First-principles data

According to r²SCAN, F on O's site next to a vacancy of Al in alpha-Al2O3 [R-3c] (charge -2) (remark: such values missed their lab check) has an initial-state O 1s binding-energy shift from the perfect crystal (one atom 1.5 Å from the defect's centre, the lower in value of 2 sorts there) of -0.82 eV, an initial-state O 1s binding-energy shift from the perfect crystal (one atom 1.5 Å from the defect's centre, the higher in value of 2 sorts there) of -0.73 eV, an initial-state O 1s binding-energy shift from the perfect crystal (one atom 2.1 Å from the defect's centre) of -0.88 eV, an initial-state O 1s binding-energy shift from the perfect crystal (one atom 2.2 Å from the defect's centre) of -0.82 eV, an initial-state O 1s binding-energy shift from the perfect crystal (mean over 2 atoms 2.6 Å from the defect's centre) of -0.87 eV and an initial-state O 1s binding-energy shift from the perfect crystal (mean over 2 atoms 3.1 Å from the defect's centre) of -1.67 eV.

According to a collision-limit estimate on ωB97M(2)//PBE0-D3(BJ), the gas-phase reaction ScCl2(NEt2) → ScCl2 + NEt2 (remark: not checked against measurements) has a log10 of an upper bound on the high-pressure rate constant in s⁻¹ (200 °C) of -22.5, a log10 of an upper bound on the high-pressure rate constant in s⁻¹ (300 °C) of -15.2 and a log10 of an upper bound on the high-pressure rate constant in s⁻¹ (400 °C) of -10.1.

At the RPBE on rescaled PBEsol geometries level, atomic N_ads on the (100) face of cubic copper [Fm3̄m] (unreconstructed, with the step along [011], on the vicinal (9 -1 1) surface with terraces 11.4 Å wide, one N per 7.6 Å of step) (remark: not checked against measurements; the binding is too near zero to tell its sign) shows a binding energy to the step (from its best terrace site to its best step site, positive if it gathers at steps) of -0.05 eV, a change in the step energy per length (on moving the N from the terrace to the step) of 7 meV/Å, a log10 of the ratio of its best step site's occupancy to its best terrace site's (dilute Boltzmann estimate at 25 °C) of -0.9, a log10 of the ratio of its best step site's occupancy to its best terrace site's (dilute Boltzmann estimate at 200 °C) of -0.6 and a log10 of the ratio of its best step site's occupancy to its best terrace site's (dilute Boltzmann estimate at 400 °C) of -0.4.

According to rev-vdW-DF2, the band of the Si-H stretch of SiH bonded to four Si (one mode per cell) at the reacting site after the step BH3(g) → BH2* + H* (at an adatom and the nearest rest atom (bare Si and bare Si)) on clean Si(111)-2×2 with adatoms (1.5 nm² cell) (remark: the product may have lower forms) has a harmonic wavenumber of 2042 cm-1.

At the RPA@PBEsol//r2SCAN+rVV10 level, the reaction 1/2 H2(g) → H(surface) on bare buckled-dimer Ge(100), p(2×2) cell, following hydrogen adsorption to 7.8 × 10¹⁴ cm⁻² (1.28 nm² cell) (remark: r2SCAN+rVV10 missed its lab check on metals; a rebuilt layer, which a real surface needn't reach) shows a mean reaction energy (from zero up to this coverage) of -0.43 eV.

According to optB88-vdW//r2SCAN+rVV10, an inhibitor layer of FC6H4NH2 (bound by FC6H4NH2 + OH* → C6H5NF* + H2O) on non-crystalline SiO₂ with 4.1 surface OH groups per square nanometer (1.45 nm² cell) (remark: r2SCAN+rVV10 missed its lab check on layers' densities and losses; one patch of a glass that a learned potential made; the full layer is unfavourable at 200 °C and 100 Pa; the slab has a lower form; this layer may not form) has a reaction energy per added molecule (from 2.8 to 3.4 per nm²) of 0.13 eV and a reaction energy per added molecule (from 3.4 to 4.1 per nm²) of 0.71 eV.

At the r2SCAN with semicore states level, a Zn atom (bonded to 4 O at 1.94 to 2.04 Å) (the 3rd highest in coupling of 3 such) in low-density non-crystalline InGaZnO₄ (mass density 5.53 g/cm³) (defect-free, quenched sample 1) (remark: such values missed their lab check; a learned potential made the glass) shows a quadrupole coupling C_Q of ⁶⁷Zn of -24.3 MHz.

At the transition-state theory on HSE06-D3(BJ)//r2SCAN+rVV10 level, (ethylcyclopentadienyl)(pyrrolyl)ruthenium adsorbed on AlN(0001) surface terminated by NH₂ on three quarters of the top Al and by NH₃ on the remaining quarter (1.00 nm² cell, gas at 10 Pa) (remark: not checked against measurements; the polar slab has an unscreened field) shows a log10 of the equilibrium fractional coverage by the intact molecule, ignoring reactions (250 °C) of -6.5.

According to LDA, wurtzite GaN with Sc on 25% of the cation sites ((0001) film at +1% biaxial strain, one quasi-random Ga36Sc12N48 cell, uniform polarization reversal through the layered hexagonal structure) (remark: not checked against measurements) has a switching barrier of 320.5 meV per formula unit and an energy of the reversed state relative to the start, with the dopants left in place of 2.2 meV per formula unit.

At the PBEsol (partly with r2SCAN force constants) + T-matrix and Boltzmann transport level, a Zn atom occupying a B lattice site in c-boron nitride (charge state -1, free-carrier scattering neglected, defect concentration 1 × 10²⁰ cm⁻³) (remark: the same calculation in r2SCAN missed its lab check on dopants that give free carriers; the defect's scattering is probably a little low) shows a mean phonon-defect scattering rate from the force-constant change alone (3 THz) of 0.061 ns⁻¹, a mean phonon-defect scattering rate from the force-constant change alone (4 THz) of 0.20 ns⁻¹, a mean phonon-defect scattering rate from the force-constant change alone (6 THz) of 1.2 ns⁻¹, a mean phonon-defect scattering rate from the force-constant change alone (8 THz) of 5.7 ns⁻¹, a mean phonon-defect scattering rate from the force-constant change alone (12 THz) of 100 ns⁻¹ and a mean phonon-defect scattering rate from the force-constant change alone (16 THz) of 120 ns⁻¹.

At the ωB97M(2) with measured sublimation enthalpies level, the reaction MoOCl3(g) + 8/3 SiH(CH3)3(g) → Mo(s) + 7/3 SiCl(CH3)3(g) + 1/3 SiCl2(g) + CO(g) + 17/6 H2(g) (remark: the same calculation in ωB97M-V missed its lab check) shows a reaction enthalpy at 298 K of -0.72 eV.

At the optB88-vdW//rev-vdW-DF2 level, the reaction Ru(Me-amd)2(CO)2* → Ru(Me-amd)2(CO)* + CO* on Ru(0001) precovered with 12.6 Si per nm² (1.59 nm² cell, Me-amd: N,N'-dimethylacetamidinate) (remark: the same calculation in rev-vdW-DF2 missed its lab check on clean surfaces' barriers; the layer has a lower arrangement that the search missed; the surface itself rearranges; the layer rearranges into a lower form than its reference; the search may have missed a lower arrangement of the layer; DFT didn't follow the whole path; it binds differently on the clean surface) shows an energy of the transition state less that on the clean surface, both relative to the gas of 2.54 eV.

According to r2SCAN on PBEsol geometries, Si randomly substituted for Ti in orthorhombic titanium disilicide [Fddd] (11.9 per 100 lattice sites, or 36% of the Ti sites) (remark: the lattice partly rebuilt itself on relaxing; a cell changed shape, which a film might not allow; not fully relaxed) has a density of states at the Fermi level of 0.37 states/(eV atom).

At the r2SCAN+rVV10 level, the reaction 2 P (top layer) → P2(g) + a dimer vacancy (desorption of a group V dimer) at the two atoms of one dimer (bare P and bare P) on clean Si(001)-2x1 (2.36 nm² cell) (remark: its electronic state is in doubt) shows a zero-point correction to the reaction energy (to the separated products) of -0.12 eV.

According to HISS, O_i in a-In-Ga-O (In:Ga = 1:5) (at a site where it rests at charge 0 as a peroxide ion, with O bonded to Ga at 2.00 Å, Ga at 2.02 Å, and O bonded to Ga at 1.86 Å, In at 2.52 Å) (remark: a learned potential made the glass; not checked against measurements, and a related check on crystals missed; a single hole may be bound too weakly; one site in one model) has an effective correlation energy U of -1.52 eV.

At the optB88-vdW//rev-vdW-DF2 level, the reaction Ni(Me-amd)2* → Ni(CH3NC(CH2)NCH3)(Me-amd)* + H* on Si-terminated NiSi2(111) (Me-amd: N,N'-dimethylacetamidinate) (remark: this method puts whole depositions too far uphill) shows a reaction energy (each species adsorbed separately) of 0.14 eV.

At the PBEsol level, nickel cluster (n = 6) on a monolayer WSe₂ support (unreacted with the surface) (remark: the same calculation in r2SCAN+rVV10 missed its lab check; the flat form isn't level) shows an energy of the heaped or upright form less the flat-lying form of -0.71 eV.

According to HSE06 ΔSCF on HSE06+D3(BJ) geometries, an O atom (bonded to 4 Hf at 2.09 to 2.44 Å; 3.0 Å into the amorphous HfO2 from the interface) in a stack of amorphous HfO₂ on single-layer WSe₂ (remark: atoms' shifts narrowly missed their lab check; one small model of the interface) has a core-level O 1s binding-energy shift (relative to the mean line inside the amorphous HfO2) of -0.15 eV.

At the harmonic transition-state theory on r2SCAN+rVV10//rev-vdW-DF2 level, the fragmentation of surface-bound Al(CH₃)₂Cl into Al(CH₃)Cl and CH₃ adsorbates on Al-terminated θ-CuAl₂(001) after preadsorption of 6.8 × 10¹⁴ CH₃/cm² (1.46 nm² cell) (remark: the same calculation in rev-vdW-DF2 missed its lab check on clean surfaces' barriers; the surface itself rearranges; the layer rearranges into a higher form than its reference, and a lower one may exist; may be too fast, as any rise to the separated fragments isn't counted) shows a log10 of the forward rate constant in s⁻¹ (200 °C) of -0.2, a log10 of the forward rate constant in s⁻¹ (300 °C) of 1.6, a log10 of the forward rate constant in s⁻¹ (400 °C) of 2.8 and a log10 of the reaction probability per collision from the gas (300 °C, if the layer doesn't block it) of -10.5.

At the RPBE//rev-vdW-DF2 level, the reaction AlCpCl2* → AlCl2* + (Cp)* on Al/Sc-terminated Al3Sc(111) (remark: this method puts whole depositions too far uphill) shows a reaction energy (each species adsorbed separately) of -0.74 eV.

According to ωB97M-V//ωB97X-D3(BJ), the gas-phase dissociative ionization e⁻ + TiCpBr3 → TiCpBr2 + Br⁺ + 2 e⁻ (remark: not checked against measurements; far from the other functionals) has a thermochemical threshold energy at 0 K of 14.35 eV.

According to HSE06 on r2SCAN geometries, an O atom (bonded to 3 Ga and 1 Zn; 3.50 Å from the defect) at an O vacancy (charge 0; the missing O was bonded to 1 In and 2 Ga; nearest metals Ga at 1.5 Å, Ga at 1.5 Å, In at 2.3 Å, Ga at 2.7 Å and Ga at 3.5 Å) in In-Ga-Zn oxide (amorphous, 2:3:1 metal atomic ratio) (remark: such values missed their lab check; a learned potential made the glass) has a quadrupole coupling C_Q of ¹⁷O of 2.66 MHz.

According to rev-vdW-DF2, SiIN(CH3)2 adsorbed on Si-terminated Mo3Si(110) (remark: this method missed its lab check) has a formation energy (against CH4(g), NH3(g), SiH4(g), HI(g) and H2(g)) of -0.90 eV.

According to LAK on r2SCAN geometries, an O atom (bonded to 3 In; 3.74 Å from the defect) at interstitial H (charge -1; as a hydroxyl; nearest metals Ga at 2.5 Å, In at 2.6 Å, In at 2.7 Å, Ga at 2.8 Å and In at 3.1 Å) in In-Ga-Zn oxide (amorphous, 4:1:1 metal atomic ratio) (remark: such values missed their lab check; a learned potential made the glass; metals trap two of the electrons, and in HSE06 such forms are almost never as stable as charge +1; includes a lasting rearrangement of the glass) has a quadrupole coupling C_Q of ¹⁷O of 5.76 MHz.